Simulation summary

| Crystal | Symmetry | Case | Theory | Result |
|---|---|---|---|---|
| GaAs (gallium(III) arsenide) | - | As–Sn defect pair (As_Ga–Sn_Ga), charge 0, spin 1/2, about Cs symmetry, nucleus: As with 3 As at 2.51 Å, part of the defect and with the most spin | HSE06 | ⁷⁵As NQCC -211 MHz; η 0.01; spin-up minus spin-down electron count in the atom's Voronoi cell 0.350 electrons; l = 0 projected spin population in the atom's PAW sphere 0.050 electrons; l = 1 component of the spin population in the atom's PAW sphere 0.166 electrons; atomic d spin population ρd (PAW sphere) 0.002 electrons |
| wurtzite GaN | P63mc | As on N's site next to Mn on Ga's site, charge 0, spin 2, about C3v symmetry, nucleus: As with 3 Ga at 2.30 Å and 1 Mn at 2.31 Å, part of the defect, 2.31 Å from the atom with the most spin | DD-PBE0 on HSE06 geometries | ⁷⁵As NQCC 105 MHz; spin-up minus spin-down electron count in the atom's Voronoi cell -0.170 electrons |
| 4H-silicon carbide | P6₃mc, #186 | As incorporated on the Si sublattice adjacent to vanadium incorporated on the Si sublattice, 4H polytype, charge +1, spin 1/2, on the hexagonal site of Si and the quasi-cubic site of Si, about Cs symmetry, nucleus: As with 4 C at 1.91 to 1.93 Å, part of the defect, 3.17 Å from the atom with the most spin | DD-PBE0 on HSE06 geometries | ⁷⁵As NQCC -11.3 MHz; spin-up minus spin-down electron count in the atom's Voronoi cell 0.016 electrons |